Calculations on La5B2O2N4 [C2/m] with DFT (r2SCAN) yield a 5d orbital population per La atom (occupied states) of 1.5, a centre of gravity of the occupied La 5d states with respect to the Fermi energy of -3.74 eV, a 4f orbital population per La atom (occupied states) of 0.2, a centre of gravity of the occupied La 4f states with respect to the Fermi energy of -3.16 eV, a 2p orbital population per B atom (occupied states) of 1.6 and a centre of gravity of the occupied B 2p states with respect to the Fermi energy of -4.88 eV. Calculations on ordered BiSb0.5As1.5 [Pmmn] with r2SCAN+rVV10 yield a 6s orbital population per Bi atom (occupied states) of 1.9, a centre of gravity of the occupied Bi 6s states with respect to the Fermi energy of -10.98 eV, a 6p orbital population per Bi atom (occupied states) of 2.6, a centre of gravity of the occupied Bi 6p states with respect to the Fermi energy of -3.74 eV, a 5s orbital population per Sb atom (occupied states) of 1.8 and a centre of gravity of the occupied Sb 5s states with respect to the Fermi energy of -9.07 eV. With DFT (r2SCAN), we obtain for Sc2CoPdGa4 [Amm2] a 4s orbital population per Ga atom (occupied states) of 1.1, a centre of gravity of the occupied Ga 4s states with respect to the Fermi energy of -6.82 eV, a 4p orbital population per Ga atom (occupied states) of 2.4 and a centre of gravity of the occupied Ga 4p states with respect to the Fermi energy of -3.16 eV. With DFT (r2SCAN), we obtain for CuGaSe2 [P3m1] a 3d orbital population per Cu atom (occupied states) of 9.8, a centre of gravity of the occupied Cu 3d states with respect to the Fermi energy of -2.37 eV, a 4s orbital population per Ga atom (occupied states) of 1.1, a centre of gravity of the occupied Ga 4s states with respect to the Fermi energy of -8.29 eV, a 4p orbital population per Ga atom (occupied states) of 1.6 and a 4p orbital population per Se atom (occupied states) of 4.6.